* beta-Si3N4 in P63/m, interstitial Pt, charge +1, spin 1/2, about Ci symmetry, nucleus: Si with 4 N at 1.73 to 1.78 Å, 3.45 Å from the atom with the most spin, mean of 4 alike: PBEsol on HSE06 geometries Voronoi spin population of the atom 0.004 electrons
* strained Si0.75Ge0.25(001)-(2×1):H, lattice-matched in plane to Si (−1.0%), with the reaction site excluded from the H coverage, reaction Cl* + H* → HCl(g) (recombinative desorption) at neighbouring atoms of two dimers in one row (Si-Cl and Si-H), surface supercell of 2.36 nm²: HSE06-D3(BJ)//r²SCAN+rVV10 (remark: not checked against measurements; one random arrangement of the alloy) reaction energy including product desorption 3.20 eV